crystal, symmetry, system, method, remark, result
ordered Sn0.25Ge0.625Si0.125, P1, -, r2SCAN, -, lattice constant a 4.159 Å; lattice constant b 7.175 Å; lattice constant c 7.213 Å; density 5.141 g/cm³; mean distance to the nearest neighbour 2.480 Å; mean distance from Si to its 4 nearest neighbours 2.479 Å
xifengite (Fe5Si3), -, "gallium substitutional on iron (Ga_{Fe}) (15-fold site), 1 in 20", PBEsol, doubtful, net spin moment of the cell 25.01 μB
Ca3SeTe2, P-3m1, -, PBEsol, -, hole mass (harmonic mean over directions) 0.330 m_e
Ga2Hf5Ir, Fmmm, "scandium substitutional on hafnium (Sc_{Hf}) (6-fold site), 1 in 20", PBEsol, -, substitution energy 0.03 eV
Al2AsGa3InN3P2, P1, -, PET-OMat-S (machine-learned potential), -, longitudinal speed of sound in a polycrystal 5.658 km/s; transverse speed of sound in a polycrystal 3.065 km/s; elastic Debye temperature 397.5 K
La4As2TeS, Imma, "neutral La vacancy (next to 3 As, 1 S and 2 Te), 32-atom cell, from the pure elements", AM05, doubtful: it includes the strain energy of another functional's geometry, defect formation energy 3.32 eV
HfS3Se3SnTi, Cm, -, HSE06+D3, -, theoretical band gap 0.97 eV
CoCuRu2, P-6m2, "(11-20) facet, 5.2 Å film", r2SCAN, -, density of states within about 0.2 eV of the Fermi level 1.074 states/eV per atom; spin polarisation near the Fermi level 10.77 %; largest spin moment on one atom 2.165 μB
AlF6Ir, R-3, "neutral iridium vacancy (V_{Ir}), 32-atom cell, from the pure elements", LDA, doubtful: it includes the strain energy of another functional's geometry, defect formation energy 3.40 eV
β-YDS, C2/m, "sodium substitutional on yttrium (Na_{Y}), 1 in 6", r2SCAN+D3(BJ)-ATM, -, net spin moment of the cell 2 μB; largest spin moment on one atom 0.273 μB
Ca3Pt4Si2, C2/m, "(010) surface, 8.5 Å film", r2SCAN+SOC, -, surface energy 1.18 J/m2
Cs3FH2, I4/mmm, "(110) facet, 12.2 Å film", HSE06, -, distance between the film's outermost nuclei 9.557 Å; shortest distance between two atoms 2.922 Å
Bi5SbS3Te6, -, "neutral S vacancy (site 1 of 3) in a sheet, 30-atom cell", r2SCAN, -, height between the outermost atoms 7.727 Å; mean outward shift of the defect site's first shell of neighbours -0.107 Å; largest shift of a host atom 0.493 Å
Ba4InO, -, "(001) surface slab, about 9 Å thick (on the ordered crystal's own axes), with Sr for the outermost Ba", HSEsol, -, theoretical band gap 0.00 eV
AlCNNb, P3m1, "hafnium substitutional on niobium (Hf_{Nb}) (next to 1 C and 4 N), 1 in 12", optPBE-vdW, -, density of states within about 0.4 eV of the Fermi level 0.178 states/eV per atom
Zr3TiW2Si4, Amm2, -, PBEsol, -, volume 16.2 Å³/atom